Formula	Space group	Method	Result
CeH5Mn	Cmcm	r2SCAN	interband ε_2 at 3 eV 4.7; interband ε_2 at 5 eV 6.2
Cu2Pt5W	I4/mmm	r2SCAN	interband ε_2 at 0.5 eV 70; interband ε_2 at 0.75 eV 42; interband ε_2 at 1 eV 39; interband ε_2 at 1.25 eV 50; interband ε_2 at 1.5 eV 45; interband ε_2 at 2 eV 33
BaMg2Sn2Zn2	R-3m	r2SCAN	interband ε_2 at 3 eV 18; interband ε_2 at 5 eV 2.8
LaPSc	P4/nmm	r2SCAN	interband ε_2 at 3 eV 8.6; interband ε_2 at 5 eV 8.4
SrLaPdPt	Amm2	r2SCAN	interband ε_2 at 3 eV 11; interband ε_2 at 5 eV 6.1
CaHf2Pd9	P4/mmm	r2SCAN	interband ε_2 at 3 eV 19; interband ε_2 at 5 eV 7.7
Sr2Ag4InGa3	P-4m2	r2SCAN	interband ε_2 at 0.5 eV 93; interband ε_2 at 0.75 eV 43; interband ε_2 at 1 eV 28; interband ε_2 at 1.25 eV 23; interband ε_2 at 1.5 eV 23; interband ε_2 at 2 eV 11
ScRh2Pt	P4/mmm	r2SCAN	interband ε_2 at 3 eV 22; interband ε_2 at 5 eV 9.1
AgLaYZn	P4mm	r2SCAN	interband ε_2 at 0.5 eV 67; interband ε_2 at 0.75 eV 55; interband ε_2 at 1 eV 35; interband ε_2 at 1.25 eV 28; interband ε_2 at 1.5 eV 20; interband ε_2 at 2 eV 15
Cu5Pd3	Cmmm	r2SCAN	interband ε_2 at 3 eV 10; interband ε_2 at 5 eV 6.0
Al12Ni7Y2	P-6	r2SCAN	interband ε_2 at 3 eV 19; interband ε_2 at 5 eV 9.1
Co2Se	Cmcm	r2SCAN+rVV10	interband ε_2 at 0.5 eV 27; interband ε_2 at 0.75 eV 21; interband ε_2 at 1 eV 19; interband ε_2 at 1.25 eV 24; interband ε_2 at 1.5 eV 24; interband ε_2 at 2 eV 19
AuBaCaTe3	Cmcm	r2SCAN+rVV10	interband ε_2 at 0.5 eV 17; interband ε_2 at 0.75 eV 12; interband ε_2 at 1 eV 9.7; interband ε_2 at 1.25 eV 5.1; interband ε_2 at 1.5 eV 2.5; interband ε_2 at 2 eV 0.84
YMg2Ga6	P6/mmm	r2SCAN	interband ε_2 at 0.5 eV 65; interband ε_2 at 0.75 eV 45; interband ε_2 at 1 eV 48; interband ε_2 at 1.25 eV 35; interband ε_2 at 1.5 eV 37; interband ε_2 at 2 eV 29
DyGa	Cmcm	r2SCAN	interband ε_2 at 3 eV 10; interband ε_2 at 5 eV 12
Cu2Pt5Ta	I4/mmm	r2SCAN	interband ε_2 at 0.5 eV 63; interband ε_2 at 0.75 eV 45; interband ε_2 at 1 eV 34; interband ε_2 at 1.25 eV 39; interband ε_2 at 1.5 eV 43; interband ε_2 at 2 eV 31
La4P2STe	P2/m	r2SCAN+rVV10	interband ε_2 at 0.5 eV 9.1; interband ε_2 at 0.75 eV 7.8; interband ε_2 at 1 eV 3.8; interband ε_2 at 1.25 eV 1.8; interband ε_2 at 1.5 eV 0.99; interband ε_2 at 2 eV 1.1
As2Pd7Sb2Zn	I4/mmm	r2SCAN	interband ε_2 at 3 eV 9.5; interband ε_2 at 5 eV 4.5
MnRh2Sc	P4/mmm	r2SCAN	interband ε_2 at 0.5 eV 28; interband ε_2 at 0.75 eV 38; interband ε_2 at 1 eV 38; interband ε_2 at 1.25 eV 27; interband ε_2 at 1.5 eV 22; interband ε_2 at 2 eV 16
Al2HfRh	Cmcm	r2SCAN	interband ε_2 at 3 eV 11; interband ε_2 at 5 eV 8.9
Ba2MgRh4Sn3	P-4m2	r2SCAN	interband ε_2 at 0.5 eV 60; interband ε_2 at 0.75 eV 49; interband ε_2 at 1 eV 31; interband ε_2 at 1.25 eV 23; interband ε_2 at 1.5 eV 18; interband ε_2 at 2 eV 15
Cd2HgO3	Imm2	r2SCAN	interband ε_2 at 0.5 eV 5.8; interband ε_2 at 0.75 eV 4.9; interband ε_2 at 1 eV 4.1; interband ε_2 at 1.25 eV 3.5; interband ε_2 at 1.5 eV 3.1; interband ε_2 at 2 eV 2.6
AcBa2N4Pa	P2/m	r2SCAN	interband ε_2 at 0.5 eV 0.39; interband ε_2 at 0.75 eV 1.4; interband ε_2 at 1 eV 2.1; interband ε_2 at 1.25 eV 2.3; interband ε_2 at 1.5 eV 2.3; interband ε_2 at 2 eV 2.5
Pd8Ti	I4/mmm	r2SCAN	interband ε_2 at 0.5 eV 72; interband ε_2 at 0.75 eV 54; interband ε_2 at 1 eV 42; interband ε_2 at 1.25 eV 38; interband ε_2 at 1.5 eV 38; interband ε_2 at 2 eV 29